DFT results

We ran vdW-DF2 on Zn₂SnPbAs₂Sb₂ (C2) and found that its formation enthalpy is -0.09 eV per atom.